formula & symmetry & case & theory & lowest optical phonon at the zone centre (negative if imaginary) [cm⁻¹] \\
\hline
Ge1 Mg1 S1 Se1 & R3m & - & DFT-PBEsol & 65.82 \\
Si2GeSn & P3m1 & at 1 GPa & DFT-PBE & 54.95 \\
PtAl2 & I4/mmm & - & DFT-PBE & 146.1 \\
B1 Ga1 P2 & P-6m2 & - & rVV10 & -209.2 \\